First-principles data

- hexagonal ThAl2 (P6/mmm, no. 191): LDA+SOC theoretical VBM–CBM gap 0.00 eV
- tetragonal CdZn2S3 (I-4m2, no. 119), +2% biaxial strain in the (001) plane: Stillinger-Weber (force field) E_strained − E_unstrained 6.553 meV/atom, mean in-plane normal stress in the tension-positive convention 2.428 GPa